We ran RPBE on an ordered alloy with Sn substituting for 1 of 16 Mo atoms in Mo in Im-3m, cubic (uncharged Mo15Sn ordered cell, symmetry Pm-3m, pulled along [100] under uniaxial stress) and found that its true stress at 1% tensile strain is 2.85 GPa, its true stress at 2.5% tensile strain is 6.82 GPa, its true stress at 5% tensile strain is 12.5 GPa, its true stress at 7.5% tensile strain is 17.0 GPa, its true stress at 10% tensile strain is 19.7 GPa and its true stress at 12.5% tensile strain is 20.6 GPa.

We ran harmonic transition-state theory on optB88-vdW//rev-vdW-DF2 on (CH3)2NNH2(a) → N(CH3)2(a) + NH2(a) on chlorine-precovered iridium (111) at 7.8 Cl nm⁻² (simulation cell of 1.03 nm² in the surface plane) (remark: the same calculation in rev-vdW-DF2 missed its lab check on clean surfaces' barriers; the barrier may be too high, as the path starts above the reactants' lowest state; the saddle has no imaginary mode on a rigid slab; the layer rearranges into a higher form than its reference, and a lower one may exist; the search may have missed a lower arrangement of the layer; may be too fast, as any rise to the separated fragments isn't counted) and found that its base-10 logarithm of the forward reaction rate constant in s⁻¹ at 200 °C is -1.8, its base-10 logarithm of the forward reaction rate constant in s⁻¹ at 300 °C is 0.9 and its base-10 logarithm of the forward reaction rate constant in s⁻¹ at 400 °C is 2.8.

We ran DFT (r2SCAN) on an O atom (bonded to 3 In; 3.10 Å from the defect) at interstitial H (charge +1; as a hydroxyl; nearest metals In at 2.8 Å, Zn at 2.8 Å, In at 2.9 Å, Ga at 3.4 Å and In at 3.7 Å) in a-InGaZnO (In:Ga:Zn = 10:1:1) (remark: such values missed their lab check; a learned potential made the glass; includes a lasting rearrangement of the glass; the sign means little, as η is near 1) and found that its ¹⁷O NMR quadrupolar coupling parameter C_Q is 4.78 MHz and its quadrupole asymmetry parameter η is 0.93.

We ran LC-ωPBE on a Ge dangling bond (backed by two Ge and one O) near the interface of Al2O3 on Ge(001) (0.3 Å into the Ge from interface 2, the lower (001) face of Ge against Al2O3, total charge 0, reaction: Ge• + HF → Ge-F + H) (remark: one path at one site in one model; not checked against measurements) and found that its total-energy change from separated reactants to separated products is 1.43 eV.

We ran DFT (PBEsol) on the S atom at the [1-210]-axis symmetric tilt grain boundary on the (20-21) plane of hcp Ru (1 solute atom per 0.72 nm²) (remark: only its sign in r2SCAN was checked against measurements) and found that its Rice-Wang change in cleavage work per impurity atom (negative when embrittling), impurity left in place on cleavage is -2.30 eV.

When the reaction ZnI2* → Zn vacancy + ZnI2(g) at a top Zn atom (originally bonded to 4 Cl) on exposed (100) plane of delta-phase ZnCl2 (lateral cell area of 1.82 nm²) is calculated with r2SCAN+rVV10 (remark: not checked against measurements), the E_des of the etch product is 2.49 eV.

When a Mn-for-Ga substitution neighboring a Cd-for-Ga substitution in wurtzite GaN in P6_3mc, hexagonal (charge +1, spin 1, about Cs symmetry, nucleus: Ga with 4 N at 1.88 to 2.05 Å, 3.26 Å from the atom with the most spin, mean of 2 alike) is calculated with DD-PBE0 on HSE06 geometries, the ⁶⁹Ga quadrupolar coupling constant C_Q is 28.7 MHz and the spin density integrated over the atom's Voronoi cell is 0.007 electrons.

We ran LAK ΔSCF on r2SCAN geometries on a metal with a share of the trapped electrons at an O vacancy (charge 0) in amorphous In-Ga oxide (In:Ga = 1:5) (remark: not checked against measurements; a learned potential made the glass; some sites include a lasting rearrangement of the glass) and found that its In 3d ⟨ΔE_b⟩ over 11 In sites (zero at the mean In binding energy of the film without defects) is -0.34 eV, its lower end of the range of In 3d binding-energy shifts ΔE_b at 11 In sites (zero at the In mean of the film without defects) is -0.71 eV, its E_b(In 3d, highest of 11 In sites) − E_b(In 3d, defect-free film mean) is 0.02 eV, its 1σ width of the In 3d core-level shift (CLS) distribution for the 11 sites where that species is In is 0.25 eV, its mean In 3d binding energy of the 7 sites bound to 4 O minus that of all In atoms in the defect-free film is -0.33 eV and its mean In 3d binding energy of the 3 sites bound to 5 O minus that of all In atoms in the defect-free film is -0.49 eV.

We ran HSE06 on r2SCAN+rVV10 geometries on tetragonal-phase ZrO2 with space group P42/nmc (0% biaxial strain relative to the polar phase's (011) plane, lowest-energy orientation for this phase) (remark: the same calculation in r2SCAN+rVV10 missed its lab check) and found that its relative energy with respect to the ferroelectric Pca2_1 film is 36.9 meV per formula unit.

When F at an interstitial site neighboring a substitutional Sn impurity in diamond cubic Si in Fd-3m, cubic (total magnetic moment 1 μB for q = 0 and 0 μB for q = -1, metastable configuration at q = 0) is calculated with HISS (remark: one charge is never the lowest (negative U); such values missed their lab check), the photon energy of vertical emission on electron capture at charge 0, if radiative is 0.76 eV, the Franck-Condon photoionization energy for electron release from charge -1 is 1.23 eV, the vertical transition energy for radiative hole capture, initial charge state -1 is 0.20 eV and the vertical optical ionization energy, hole to the valence band, initial charge state 0 is 0.66 eV.

When Sn on C's site next to interstitial H in C in Fd-3m (net spin 1 μB at charge 0 and 0 μB at charge -1) is calculated with DD-r2SCAN (remark: the pair isn't bound at some charges), the (0/−1) acceptor level above the valence band is 3.98 eV and the (0/−1) acceptor level below the conduction band is 1.60 eV.

When near-interface Zn_Si in an a-SiO2/a-InGaZnO4 stack (4-coordinated site (all O) in amorphous SiO2, 5.7 Å away from interface 2) is calculated with hybrid DFT (HSE06) (remark: one site in one model), the net spin magnetic moment in charge state -1 is 1 μB, the minimum bond length at the Zn atom (Zn–O bond), charge state -1 is 1.823 Å, the IAO atomic charge of Zn for the defect in charge state -1 is 1.54 e and the largest atomic Hirshfeld spin population, on O, charge state -1 is 0.49 μB.

When an In atom (bonded to 5 O; 3.51 Å from the defect) at an O vacancy holding one H (charge -1; as H on metal; the missing O was bonded to 2 In and 2 Ga; nearest metals Ga at 1.9 Å, In at 2.1 Å, In at 2.2 Å, Ga at 2.3 Å and Ga at 3.6 Å) in amorphous In-Ga-O with In:Ga = 1:1 is calculated with HSE06 on r2SCAN geometries (remark: such values missed their lab check, which had only other elements; a learned potential made the glass; metals trap two of the electrons, and in HSE06 such forms are almost never as stable as charge +1), the quadrupole coupling constant C_Q of ¹¹⁵In is 321 MHz.

We ran LAK ΔSCF on r2SCAN geometries on an added F atom (bonded to 1 Zr at 2.15 Å and 3 Ti at 2.18 to 2.22 Å; 1.1 Å outside the electrode's outer plane that the polarization points towards) at F on O's site (1.1 Å outside the electrode's outer plane that the polarization points towards) in a stack of o-phase Hf0.5Zr0.5O2 MIM stack with TiN(111) as both electrodes (remark: atoms' shifts narrowly missed their lab check; one small model of the interface; includes a wider rearrangement of the stack; atoms move off their sites; the stack's own moments are left out; the oxide's binding energies are probably too high) and found that its Fermi-level-referenced F 1s binding energy (calibrated with one measured line) is 687.18 eV.

We ran HSE06 on r2SCAN geometries on an O atom (bonded to 3 Ga; 3.30 Å from the defect) at an O vacancy (charge 0; the missing O was bonded to 3 Ga; nearest metals Ga at 1.4 Å, Ga at 1.7 Å, Ga at 2.5 Å, Ga at 3.3 Å and Ga at 3.4 Å) in amorphous Ga2O3 (remark: such values missed their lab check; a learned potential made the glass) and found that its ¹⁷O NMR quadrupolar coupling parameter C_Q is 7.02 MHz.

When the reaction Ti(N(CH3)2)2Cl2* → Ti(CH3NCH2)(N(CH3)2)Cl2* + H* on Al-terminated γ-TiAl(110) precovered with 6.6 H per nm² (simulation cell of 1.37 nm² in the surface plane) is calculated with harmonic transition-state theory on r2SCAN+rVV10//rev-vdW-DF2 (remark: the same calculation in rev-vdW-DF2 missed its lab check on clean surfaces' barriers; the layer has a lower arrangement that the search missed; the energy of spin polarization is rev-vdW-DF2's; counts from the reactant's rearranged layer; the top may be too high, as its layer is in a higher form than the reactant's; the slab's lower magnetic state isn't used; may be too fast, as any rise to the separated fragments isn't counted), the log10 of the probability of reaction per impinging gas molecule at 300 °C, provided the layer does not block it is 0.0.

We ran rev-vdW-DF2//r2SCAN+rVV10 on the etch step *Ta + *OH + HI(g) → *Ta-I + H2O(g) (HI turning OH into H2O) on a-Ta2O5 surface with OH coverage of 4.7 nm⁻² (Ta site with six starting O neighbours at 1.86, 1.90, 1.93, 1.97, 2.16, 2.17 Å, cell area 1.27 nm²) (remark: not checked against measurements; a higher saddle may lie on the way; one patch of a glass that a learned potential made; the saddle covers only a later part of the step; the saddle covers only part of the step; the surface is metastable, as it has a lower form) and found that its backward activation energy E_a,b (adsorbed products as reference) is 0.10 eV.

When a vacant oxygen site near the boundary between (001)-oriented SnO and its amorphous Al2O3 overlayer (molecular O2 reference state, Fermi level at E_v of SnO, site bonded to 3 Al lying 3.8 Å into amorphous Al2O3 from interface 2) is calculated with HSE06+D3(BJ) (remark: one site in one model; a nearby site is lower; a lower state of another sort isn't counted; not converged with the cell's size; a lower structure may be missing; not checked against measurements), the defect formation energy in charge state +2 is 8.13 eV.

We ran r2SCAN+rVV10 on polar orthorhombic (Pca21) Hf0.5Zr0.5O2 with Al on 6.25% of the cation sites and H on 3.12% of the anion sites (stress-free, one quasi-random Hf15Zr15Al2O62H2 cell, uniform polarization reversal with the polar and spacer layers swapping roles) (remark: not checked against measurements) and found that its ΔE(reversed − initial), same dopant site occupancy is 34.0 meV per formula unit and its P_s along c (ΔP/2) is 45.2 μC/cm2.

We ran DFT (r2SCAN) on Mo5Si3 in I4/mcm (W5Si3-type structure, in tension along [100], other stresses relaxed) and found that its minimum acoustic wave modulus ρv_min² (15% strain in tension) is 23.7 GPa.

We ran hybrid DFT (HSE06) on a missing Se atom neighboring a Cl-for-Se substitution in 2H-WSe2 (2H polytype, at the measured lattice, charge +1, C3v symmetry, local vibrational mode: the only one) (remark: may lie within the host's longitudinal optical band) and found that its harmonic wavenumber is 334 cm^-1.

We ran ωB97M(2) with measured sublimation enthalpies and rev-vdW-DF2's formation energy of the solid on the reaction TiCpCl3(g) + 3 SiH3Cl(g) → TiSi2(s) + CpH(g) + SiCl2(g) + 2 H2(g) + 4 HCl(g) (remark: the same calculation in ωB97M-V missed its lab check) and found that its ΔH_298K for the reaction is 4.62 eV.

We ran r2SCAN-D4/SMD//B3LYP-D4 on the Al–O scission reaction between HCl and a water-solvated aluminum silicate cluster (Al(OH)2(H2O)-OSi(OH)3) (extra explicit H2O: 3, etchant: 1 mol/L, preassociated, pathway: metal binds incoming ligand first) (remark: this method missed its lab check; includes the metal's uptake of water; the metal may hold too few waters; forms with a further bridge, which can be much lower, were left out) and found that its ΔG(separated reactants → reactant complex) at 25 °C is -43.3 kJ mol⁻¹.

In experiments on GaP (F-43m), the defect level above the valence band is 0.5 eV (for Cr, donor (0/+), substitutional on cation site). When a Cr-for-Ga substitution in 3C-GaP (minimum-energy configuration at every charge state) is calculated with hybrid DFT (HSE06) (remark: not checked against measurements), the (+1/0) donor level above the valence band is 0.28 eV, the dε(+1/0)/dP, referenced to the VBM is 2 meV/GPa and the d(E_C − E_T)/dp, +1/0 level is -22 meV/GPa.

When a Ga atom (bonded to 4 O; 3.10 Å from the defect) at interstitial H (charge +1; as a hydroxyl; nearest metals In at 2.5 Å, In at 2.6 Å, In at 2.8 Å, In at 2.9 Å and Ga at 3.1 Å) in a-InGaZnO (In:Ga:Zn = 2:3:1) is calculated with HSE06 on r2SCAN geometries (remark: such values missed their lab check; a learned potential made the glass), the NQCC C_Q for Ga-71 is 16.2 MHz.

We ran ωB97M-V//r2SCAN+rVV10 on the reaction SiH4(g) + Cl* → SiH3* + HCl(g) (exchange with a surface group; the two bonds swap partners) at a surface Ge atom next to Si on Cl-covered Si(001)-2×1 (2.36 nm² cell) (remark: not checked against measurements; a higher saddle may lie on the way; other bonds change too; the saddle covers only a later part of the step; the saddle covers only part of the step) and found that its energy barrier of the reverse surface reaction, from adsorbed products is 1.31 eV.

We ran HSE06 + one-dimensional multiphonon theory on Pt on Ti's site in tetragonal SrTiO3 in I4/mcm (net spin 1 μB at charge +1 and 0 μB at charge 0) (remark: the carrier changes its orbital on the way; depends on the cell's size; may include a distortion of the host itself; from an extrapolated curve; such values missed their lab check badly, and real capture can be far faster) and found that its hole-capture cross section of the 0 charge state at 300 K, direct multiphonon process is 5.6e-16 cm², its hole-capture cross section of the 0 charge state at 150 K, direct multiphonon process is 8.4e-16 cm², its hole-capture cross section of the 0 charge state at 450 K, direct multiphonon process is 4.3e-16 cm², its hole capture coefficient C_p at 300 K by direct multiphonon capture, initial charge state 0 is 3.7e-09 cm³/s and its activation energy of the hole capture cross section near 300 K for charge state 0 is -0.02 eV.

When a single Au adatom at a close-packed step of fcc Co(100) is calculated with RPBE, the energy change on moving from the terrace to the foot of the step is -0.181 eV.

We ran LC-ωPBE-D3(BJ)/SMD//B3LYP-D4 on aqueous-phase scission of the indium–nitrogen bond in In(OH)2(H2O)-NHIn(OH)2(H2O) (a molecular model for InN) by the OH⁻ ion (hydrolytic pathway, 1 M etchant, 3 added explicit waters) (remark: this method missed its lab check; the metal has fewer neighbors than in many solids, so may react far more easily than its film; the metal may hold too few waters; ωB97M-V's barriers on metals are below measured ones; forms with a further bridge, which can be much lower, were left out) and found that its Gibbs free energy barrier at 25 °C (largest rise from the reactants or any preceding minimum) is 65.2 kJ mol⁻¹ and its log10 of the reaction rate per bond in 1/s from the Eyring equation at 25 °C with 1 M etchant is 1.4.

When a Cu-for-Al substitution in NbAl3 in I4/mmm, tetragonal (most stable of the symmetry-inequivalent sites, chemical-potential limits from the pure elements or the onset of spontaneous vacancies, other compounds neglected) is calculated with optB86b-vdW on r2SCAN geometries (remark: not checked against measurements), the dissolution energy of Cu from bulk Cu (Nb-rich) is 0.00 eV and the dissolution energy of Cu from bulk Cu (Al-rich) is 0.56 eV.

When a Be-for-Si substitution neighboring an As-for-Si substitution in 4H-SiC (4H polytype, charge 0, spin 1/2, on the hexagonal site of Si and the quasi-cubic site of Si, about C1 symmetry, nucleus: C with 1 Be at 1.82 Å and 3 Si at 1.84 to 1.86 Å, 3.2 Å from the atom with the most spin) is calculated with hybrid DFT (HSE06), the isotropic ¹³C hyperfine coupling constant is 11.0 MHz, the anisotropic ¹³C HFC A_aniso (A∥ = A_iso + 2A_aniso) is 5.96 MHz, the spin density integrated over the atom's Voronoi cell is 0.053 electrons, the s-orbital spin population in the atom's PAW sphere is 0.003 electrons and the local p-channel spin population (PAW-sphere projection) is 0.032 electrons.

We ran optB88-vdW//rev-vdW-DF2 on the reaction H2* → 2 H* on Ni-terminated δ-Ni2Si(100) (axes b < a < c) precovered with 13.4 Si per nm² (simulation cell of 1.05 nm² in the surface plane) (remark: the same calculation in rev-vdW-DF2 missed its lab check on clean surfaces' barriers; the surface itself rearranges) and found that its reverse barrier referenced to the products adsorbed separately is 2.03 eV.